First-principles data

an O vacancy near the interface of HfO2 on Si(001), 1.0 Å into the amorphous HfO2 from interface 2, the lower (001) face of Si against HfO2, total charge 0, reaction: the O vacancy + H2 → 2 H on its cations by HSE (remark: one path at one site in one model; the H2 is bound to the site; may include a change elsewhere in the stack; not checked against measurements) -> E<sub>IS</sub> relative to neutral site + H<sub>2</sub>(g) 0.68 eV, E<sub>TS</sub> − E(site⁰) − E(H<sub>2</sub>, gas) 0.76 eV, energy of the reaction-path end point relative to the neutral site and H<sub>2</sub> at infinite separation -0.59 eV
a regular Si-O bond near the interface of SiO2 on Ge(001), 1.8 Å into the amorphous SiO2 from interface 1, total charge 0, reaction: Si-O + H2 → Si-H + H-O by r²SCAN+rVV10 (remark: one path at one site in one model; may include a change elsewhere in the stack; not checked against measurements) -> E<sub>IS</sub> relative to neutral site + H<sub>2</sub>(g) -0.15 eV, E<sub>TS</sub> − E(site⁰) − E(H<sub>2</sub>, gas) 2.28 eV, energy of the reaction-path end point relative to the neutral site and H<sub>2</sub> at infinite separation 1.09 eV
O vacancy near the interface of HfO<sub>2</sub>/SiO<sub>2</sub> on the Si(110) substrate, 0.4 Å into the amorphous SiO2 from interface 3, the second interface of SiO2 with HfO2, total charge 0, reaction: Si-Si + H2 → Si-H + H-Si by HSE (remark: one path at one site in one model; the reactants have a lower arrangement; not checked against measurements) -> E<sub>IS</sub> relative to neutral site + H<sub>2</sub>(g) 0.40 eV
normal In-O bond in the near-interface region of Al<sub>2</sub>O<sub>3</sub> on cation-terminated In<sub>0.5</sub>Ga<sub>0.5</sub>As(001), 0.5 Å into the amorphous Al2O3 from interface 1, the upper cation-terminated (001) face of In0.5Ga0.5As against Al2O3, total charge 0, reaction: among the atoms of In-O + H2, a step that breaks As-In, As-In, Ga-O, In-O and H-H and forms In-O, In-O, Ga-H and O-H by HSE (remark: one path at one site in one model; not checked against measurements) -> E<sub>IS</sub> relative to neutral site + H<sub>2</sub>(g) 0.56 eV
V_O near the interface of m-HfO<sub>2</sub> (001) over amorphous SiO<sub>2</sub>, 0.5 Å into the monoclinic HfO2 from interface 2, total charge 0, reaction: the O vacancy + H2 → 2 H on its cations by HISS (remark: one path at one site in one model; the start is hardly a minimum; not checked against measurements) -> E<sub>IS</sub> relative to neutral site + H<sub>2</sub>(g) 1.45 eV
a regular Zr-O bond near the interface of orthorhombic Hf0.5Zr0.5O2(100) on amorphous SiO2, 0.6 Å into the orthorhombic Hf0.5Zr0.5O2 from interface 1, total charge 0, reaction: Zr-O + H2 → Zr-H + H-O by r²SCAN (remark: one path at one site in one model; not checked against measurements) -> E<sub>IS</sub> relative to neutral site + H<sub>2</sub>(g) 0.11 eV, E<sub>TS</sub> − E(site⁰) − E(H<sub>2</sub>, gas) 1.73 eV, energy of the reaction-path end point relative to the neutral site and H<sub>2</sub> at infinite separation 0.92 eV
V_O near the a-Al<sub>2</sub>O<sub>3</sub>/a-InGa<sub>3</sub>Zn<sub>2</sub>O<sub>8</sub> interface, 2.3 Å into the amorphous InGa3Zn2O8 from interface 2, total charge 0, reaction: the O vacancy + H2 → 2 H on its cations by HISS (remark: one path at one site in one model; only one step of a longer route, starting from an intermediate; not checked against measurements) -> E<sub>IS</sub> relative to neutral site + H<sub>2</sub>(g) 0.97 eV, E<sub>TS</sub> − E(site⁰) − E(H<sub>2</sub>, gas) 1.51 eV
O vacancy near the interface of SiO<sub>2</sub> on relaxed Si<sub>0.25</sub>Ge<sub>0.75</sub>(001), 0.1 Å into the Si0.25Ge0.75 from interface 1, total charge 0, reaction: Si-Si + H2 → Si-H + H-Si by HSE (remark: one path at one site in one model; may include a change elsewhere in the stack; the reactants have a lower arrangement; not checked against measurements) -> E<sub>IS</sub> relative to neutral site + H<sub>2</sub>(g) 0.21 eV